Computed values

When VPd5 (Cmmm) (-2.4% biaxial strain in the (100) plane) is calculated with r²SCAN, the magnetic moment is 0.22 μ_B/atom.
We ran TM on CrNi2Rh (P4/mmm, #123) and found that its magnetic moment is 0.35 μ_B/atom.
We ran HISS on Mn6Te5S (R3, #146) (+1.6% strain along [11-20], no Poisson relaxation) and found that its magnetic moment is 0.00 μ_B/atom.
We ran HSE12s on WIr2Co (Ama2) and found that its magnetic moment is 0.49 μ_B/atom.